Computed values

MnPtAgSn [F-43m], in the unit cell of MnPtAgGe
functional: GGA-PBE
net magnetic moment μ: 0.98 μ_B/atom

ordered Ge0.5Si2.5N4 [I-4], (110) in-plane biaxial strain of -2%
functional: r2SCAN meta-GGA
electron band mass: 0.63 m_e

ordered Si0.5Ge0.5 [Imm2], (001) in-plane biaxial strain of -1%
functional: PET-OMat-S (machine-learned potential)
mean atomic volume: 22.9 Å3/atom

CuCo3 [R-3m]
functional: PET-OMat-S (machine-learned potential)
remark: without LO-TO splitting
highest optical phonon frequency at Γ: 269 cm-1